| Compound | Symmetry | System | Functional | Volume [Å³/atom] |
|---|---|---|---|---|
| La7Pd3 | P63mc | - | MACE-MPA-0 (machine-learned potential) | 31.1 |
| SnSi2Ge3 | Cm | Cm order | GFN1-xTB (tight binding) | 24.5 |
| Ca2SbPO6 | Fm-3m, no. 225 | - | GGA-PBE | 12.2 |
| ordered BiIn0.5Ga0.5O3 | P-6m2, no. 187 | - | WC | 14.7 |
| Hf3ZrTi2N6 | Pm | -0.75% biaxial strain in the (001) plane | PET-OMAD-S (machine-learned potential) | 10.7 |
| BiAlO3 | R3m | +1.2% biaxial strain in the (0001) plane | MACE-MPA-0 (machine-learned potential) | 12.0 |
| Co3NiSi8 | I4/mmm | +1% biaxial strain in the (001) plane | GGA-PBE | 13.1 |
| ordered Cd0.5Zn0.5S0.5Se0.5 | P3m1, no. 156 | - | GGA-PBEsol | 23.4 |
| LaBe | Pm-3m, no. 221 | - | r²SCAN | 23.6 |
| Mg3Ag13 | P4mm, no. 99 | -1% biaxial strain in the (001) plane | PET-OMAD-S (machine-learned potential) | 16.7 |
| Cd2HgTe3 | I-4m2, no. 119 | - | AM05 | 35.0 |
| ordered In0.5Ga0.25Al0.25P | Cm, no. 8 | -2% biaxial strain in the (001) plane | GFN1-xTB (tight binding) | 23.3 |